Simulation summary

r2SCAN predicts that InPd$_{12}$Sb$_3$ (P4/mmm, No. 123) has a cell volume per atom of 16.2 Å3/atom.
r2SCAN predicts that WPdPt2 (P4/mmm) has a spectral reflectance R(λ) at 450 nm of 64 %, a spectral reflectance R(λ) at 550 nm of 64 %, a spectral reflectance R(λ) at 633 nm of 62 % and a spectral reflectance R(λ) at 650 nm of 62 %.
r2SCAN+rVV10 predicts that CeAmPo6 (Amm2) has a cell volume per atom of 34.3 Å3/atom.
r2SCAN+rVV10 predicts that C$_{11}$H$_{16}$ClN$_3$O$_6$S$_2$ (P-1, No. 2) has a mean net atomic charge of C from Bader analysis of 0.27 e, a mean net atomic charge of H from Bader analysis of 0.18 e, a mean net atomic charge of O from Bader analysis of -1.30 e, a mean net atomic charge of N from Bader analysis of -1.38 e, a mean net atomic charge of S from Bader analysis of 3.20 e and a mean net atomic charge of Cl from Bader analysis of -0.21 e.
r2SCAN predicts that FeNiAl2 (P4/mmm) has a real part of the dielectric function at 633 nm of -3.8 and an imaginary part of the dielectric function at 633 nm of 17.
r2SCAN+rVV10 predicts that Cs8As2Te (Immm) has an energy offset between the first and second valence bands of 0.00 eV.
r2SCAN predicts that SnTi$_3$Zn$_2$ (Cmmm, No. 65) has a relative change in magnetic moment per unit volumetric strain, (dM/M)/(dV/V) of 0.88 and a hydrostatic bulk modulus of 109 GPa.
r2SCAN predicts that Rb2Li2HfO4 (C2/m) has an energy above the ground-state hull of 24 meV per atom, an E$_{coh}$ per atom of 4.93 eV/atom, a crystal density of 5.75 g cm⁻³ and a SOC-corrected formation energy of -2.442 eV/atom.
r2SCAN predicts that rubidium metavanadate (Pbcm, No. 57) has a K/G of 2.15, a longitudinal wave velocity of 3.66 km s⁻¹, a sound velocity v$_T$ (shear mode) of 1.96 km s⁻¹, an average sound velocity of 2.19 km s⁻¹, a Debye temp. of 252 K and a κ$_{ph}$,min of 0.63 W/mK.
r2SCAN predicts that Cs$_2$O$_6$SrTe$_2$ (R-3m, No. 166) has an E$_f$ of -1.83 eV/atom.
r2SCAN gives Al$_3$CuHf$_3$Si$_2$ (P-62m, No. 189) an elastic constant C$_{11}$ of 236 GPa, an elastic constant C$_{12}$ of 102 GPa, an elastic constant C$_{13}$ of 95.4 GPa, an elastic constant C$_{33}$ of 230 GPa and an elastic constant C$_{44}$ of 114 GPa.
r2SCAN+SOC predicts that half-Heusler IrSbTi has a valence-band Δ$_{SO}$ of 0.51 eV, a spin splitting ΔE$_{VB}$ of 0.00 meV and a spin-splitting energy ΔE (CB) of 0.00 meV.
r2SCAN gives SSb$_4$Sc$_5$ (I4/mmm, No. 139) a worst-axis ρ$_{0λ}$ of 60.5 ×10⁻¹⁶ Ω m².
r2SCAN predicts that Br$_3$O$_{10}$Te$_2$Y$_5$ (C2/m, No. 12) has an E$_f$ of -2.82 eV/atom.
r2SCAN predicts that F$_2$Na$_5$O$_4$V (Amm2, No. 38) has a distance between the nearest vanadium and oxygen atoms of 1.72 Å and a distance between the nearest sodium and fluorine atoms of 2.19 Å.
r2SCAN gives LiO$_4$Pd$_2$ (Imma, No. 74) a cell volume per atom of 11.4 Å3/atom.
r2SCAN gives MnCo2Ga8 (Cmmm) a modulus of rigidity of 53.9 GPa, a Young modulus of 135 GPa, a Poisson's ratio of 0.25, a crystal density of 6.81 g cm⁻³, a hydrostatic bulk modulus of 88.0 GPa and a universal anisotropy index A^U of 0.54.
r2SCAN+rVV10 gives Br$_3$Cs$_2$ISn (I4mm, No. 107) an energy offset between the first and second valence bands of 1.96 eV.
r2SCAN+rVV10 predicts that PuRb$_2$S$_4$Sc (P2/m, No. 10) has a per-atom electron population of the occupied S(3p) states of 4.9 and an occupied S 3p band center relative to the valence band maximum of -2.96 eV.
r2SCAN+U gives CuGe$_4$O$_{12}$Tb$_2$ (P-1, No. 2) a local magnetic moment on Cu excluding 4f moments of 0.74 Bohr magnetons.
r2SCAN+rVV10 predicts that MoSe$_2$Te$_2$W (P-6m2, No. 187) has an electric field gradient (EFG) V$_{zz}$ at tellurium nuclei of -19.6 ×10²¹ V/m², a η of the EFG at Te of 0.00, an electric field gradient (EFG) V$_{zz}$ at selenium nuclei of -10.0 ×10²¹ V/m² and a η of the EFG at Se of 0.00.
r2SCAN+SOC predicts that La3SbS6 (Cmc21) has a spin splitting ΔE$_{VB}$ of 0.00 meV and a spin-splitting energy ΔE (CB) of 0.00 meV.
r2SCAN+SOC predicts that O$_{28}$S$_8$Sr$_2$Ti (P2$_1$/c, No. 14) has an E$_g$ (r2SCAN+SOC) of 2.25 eV.
r2SCAN+rVV10 predicts that RbFe2Se3 (Cmcm) has an elastic constant C$_{11}$ of 34.5 GPa, an elastic constant C$_{12}$ of 15.7 GPa, an elastic constant C$_{13}$ of 16.2 GPa, an elastic constant C$_{22}$ of 28.8 GPa, an elastic constant C$_{23}$ of 9.7 GPa and an elastic constant C$_{33}$ of 66.6 GPa.
r2SCAN gives Ca$_4$Rh$_2$Sr (Ima2, No. 46) a distance between the nearest calcium and rhodium atoms of 2.74 Å and a distance between the nearest strontium and rhodium atoms of 3.03 Å.
r2SCAN gives Ti2Ru4Ga3 (P-3m1) a distance between the nearest titanium and ruthenium atoms of 2.57 Å and a distance between the nearest ruthenium and gallium atoms of 2.59 Å.
r2SCAN predicts that CoRhSnZn (F-43m, No. 216) has a real part of the dielectric function at 633 nm of -4.2 and an imaginary part of the dielectric function at 633 nm of 17.
HSE06 gives Ge$_6$La$_3$N$_{11}$ (P4bm, No. 100) a theoretical E$_{gap}$ of 4.25 eV.
r2SCAN+U gives AsCMnNaO$_7$ (P2$_1$, No. 4) a magnetic moment of 0.00 Bohr magnetons per atom.
r2SCAN gives As$_2$Mg$_2$Ni (P6$_3$/mmc, No. 194) a width of the photon-energy range with hyperbolic dispersion of 0.20 eV and an average interband dielectric loss factor ε″ over the 800–2500 nm band of 33.
r2SCAN+rVV10 gives At$_2$Lu$_2$Si (R-3m, No. 166) an energy above the ground-state hull of 0.0 meV per atom, a crystal density of 8.32 g cm⁻³, a SOC-corrected formation energy of -0.985 eV/atom and a density of states at the Fermi energy including spin-orbit interaction of 0.08 per eV per atom.
r2SCAN+rVV10 gives H$_8$I$_6$N$_2$Re (P4/mnc, No. 128) an electric field gradient (EFG) V$_{zz}$ at nitrogen nuclei of -0.064 ×10²¹ V/m², a η of the EFG at N of 0.28, a N quadrupolar coupling constant C$_Q$ (absolute value) of 0.032 MHz, a highest N NQR frequency of 0.026 MHz, an electric field gradient (EFG) V$_{zz}$ at hydrogen nuclei of 3.04 ×10²¹ V/m² and a η of the EFG at H of 0.01.